Compound  Case  Theory  Remark  Result
α-cristobalite SiO2(101) with 4.9 single silanols per nm²  etch step (*O)3Si(OCH3) + H2O(g) → (*O)3Si(OH) + CH3OH(g) (H2O replacing OCH3), 1.63 nm² cell  HSE06-D3(BJ)//r2SCAN+rVV10 with a CCSD(T) cluster correction  not checked against measurements  binding energy of the reactant to the surface (negative if bound) -0.68 eV; net energy change from isolated reactants to isolated products 0.15 eV; final-state energy relative to the separated reactants (products still adsorbed) -0.50 eV; energy required to desorb the volatile reaction product 0.65 eV
mixed NH2- and H-terminated Si(100)-(2×1), one of each on every dimer, NH2 all on one side of the dimer row  reaction N-H* + SiMe3(NMe2) → N-SiMe3* + HNMe2 (first ligand exchange), surface supercell of 1.18 nm²  r2SCAN+rVV10  not checked against measurements  binding energy before reaction (negative if bound) -0.51 eV; E(separated products) − E(separated reactants) -0.35 eV; reaction energy excluding product desorption (separated reactants to adsorbed products) -0.75 eV; energy needed to release the adsorbed product into the gas phase 0.40 eV
otherwise hydrogen-terminated Si(001) 2x1 surface  reaction AsH3(g) → AsH2* + H* (dissociative adsorption) at the two atoms of one dimer (bare Ge and bare Ge), surface supercell of 2.36 nm²  rev-vdW-DF2//r2SCAN+rVV10  not checked against measurements  binding energy before reaction (negative if bound) -0.65 eV; reaction energy with the separated reactants as the zero of energy, to the product -1.72 eV
H/Ge(110) surface, H-covered everywhere but the reaction site  reaction PH3(g) → PH2* + H* (dissociative adsorption) at two bonded surface atoms (bare Ge and bare Ge), surface supercell of 1.36 nm²  HSE06-D3(BJ)//r2SCAN+rVV10  not checked against measurements  binding energy before reaction (negative if bound) -1.02 eV; reaction energy with the separated reactants as the zero of energy, to the product -1.76 eV